At the r2SCAN+rVV10 level, m-phase ZrO₂ (P21/c) with a tin content of 6.25% of all cations (epitaxial constraint: polar phase (111), biaxial strain +2%, orientation of lowest energy for this phase, 1 SQS, Zr₃₀Sn₂O₆₄) shows a mean Born charge of tin of 4.62 e, a mean Born charge of zirconium of 5.31 e and a mean Born charge of oxygen of -2.63 e.